* ordered YAl0.5In0.5I4 in P-1: r²SCAN+rVV10 density 4.463 g/cm³, mean distance to the nearest neighbour 3.056 Å, lattice constant a 8.101 Å, lattice constant b 8.390 Å, lattice constant c 8.842 Å, mean distance from Al to its 6 nearest neighbours 3.283 Å
* PtAuCuIn in F222: WC density of states within about 0.4 eV of the Fermi level 0.310 states/eV per atom